{"compound": "MgFe4Sn6", "space_group": "I-42m", "method": "HISS", "density of states within about 0.4 eV of the Fermi level [states/eV per atom]": 0.294, "spin polarisation near the Fermi level [%]": 8.96, "largest spin moment on one atom [μB]": 2.816}
{"compound": "Sr3SiO5 (tristrontium silicate)", "space_group": "#140", "system": "La atom occupying a Sr lattice site (10-fold site), substitution level 1/12", "method": "SCAN", "remark": "doubtful: it includes the strain energy of another functional's geometry", "substitution energy [eV]": 1.66}
{"compound": "Sr2Rh", "system": "thin (111)-oriented layer, thickness ≈ 8 Å", "method": "HSE06", "remark": "doubtful: this k-mesh is coarse for a metal", "work function [eV]": 2.57}
{"compound": "Sr2CaAl9", "space_group": "#166", "method": "TM", "density of states within about 0.4 eV of the Fermi level [states/eV per atom]": 0.409}
{"compound": "Sn3GeS4Se4", "system": "neutral missing Se atom (site 1 of 4) in a sheet, cell size N_atoms = 36", "method": "HSE06", "calculated widest gap near the Fermi level [eV]": 1.147, "calculated gap between filled and empty levels [eV]": 1.147}
{"compound": "V2MoMn", "space_group": "Fm-3m", "system": "(110) surface, 4.2 Å film", "method": "optB86b-vdW", "remark": "doubtful: it includes the strain energy of another functional's geometry", "surface energy [J/m²]": 3.08}
{"compound": "TaNbO5(010)", "space_group": "#11", "system": "9.6 Å thick film", "method": "vdW-DF-cx", "electron affinity [eV]": 4.18}
{"compound": "TiPtAu", "space_group": "P4/nmm", "system": "(110) surface, 9.5 Å film", "method": "PET-OMat-S (machine-learned potential)", "surface energy [J/m²]": 1.34}
{"compound": "Sr2ZrTiO6", "space_group": "I4/m", "system": "neutral Sr vacancy, 30-atom cell, from the pure elements", "method": "r2SCAN", "formation energy [eV]": 9.62}
{"compound": "RaPo(110)", "space_group": "#225", "system": "12.9 Å thick film", "method": "HSE06", "surface energy [J/m²]": 0.47}
{"compound": "Zr6CoGa2", "space_group": "#189", "system": "Ta atom occupying a Zr lattice site (14-fold site), x_Ta = 16.7%", "method": "r2SCAN", "density of states within about 0.4 eV of the Fermi level [states/eV per atom]": 0.951}
{"compound": "MgAu5Cu4", "space_group": "#123", "system": "neutral missing Cu atom (next to 8 Au and 6 Cu), cell size N_atoms = 40", "method": "r2SCAN", "density of states within about 0.4 eV of the Fermi level [states/eV per atom]": 0.280}